Calculated properties

Calculations on a (001)-oriented surface of MnO4Ti in No. 13 (slab thickness = 7.3 Å) with hybrid DFT (HSE06) (remark: not the ground state) yield a highest spin moment of any atom of 2.699 Bohr magnetons.

With DFT (LDA), we obtain for Ag6Rb6SbSe17 in No. 5 a highest spin moment of any atom of 0.230 Bohr magnetons.

With r2SCAN+rVV10, we obtain for CaF12Ni4Sr in No. 12 a highest spin moment of any atom of 1.757 Bohr magnetons.

With r2SCAN+rVV10, we obtain for CrMnO6Y2 in No. 14 (remark: not the ground state) a highest spin moment of any atom of 3.417 Bohr magnetons.

With PBEsol+SOC, we obtain for a (001)-oriented surface of orthorhombic erbium manganite (slab thickness = 5.2 Å) a highest spin moment of any atom of 3.421 Bohr magnetons and a largest single-atom μ_orb (magnitude) of 3.189 Bohr magnetons.

Calculations on OsAlO4 in P21/c with SCAN yield a highest spin moment of any atom of 0.735 Bohr magnetons.

With DFT-PBEsol, we obtain for CsFeMo2O8 in No. 147 (remark: not the ground state) a highest spin moment of any atom of 3.885 Bohr magnetons.

With HSE12s, we obtain for a (100)-oriented surface of BrCl5Cs2Os in No. 107 (slab thickness = 14.6 Å) a highest spin moment of any atom of 1.480 Bohr magnetons.

Calculations on AuSi15C16 in Cm with DFT (LDA) (remark: doubtful: the moment doesn't fit the electron count, so bands are partly filled on this k-mesh) yield a highest spin moment of any atom of 0.461 Bohr magnetons.

Calculations on a (101)-oriented surface of CaCoF4 in No. 88 (slab thickness = 9.4 Å) with N12 yield a highest spin moment of any atom of 2.637 Bohr magnetons.

With DFT (r2SCAN), we obtain for the (110) surface of EuTiO3Cl in C2/m (10.7 Å film) a highest spin moment of any atom of 6.047 Bohr magnetons.

Calculations on the point defect Ru(Mg) (4-fold site) in magnesium boron nitride in No. 194 (1-in-18 replacement) with DFT (r2SCAN) (remark: doubtful) yield a highest spin moment of any atom of 2.356 Bohr magnetons.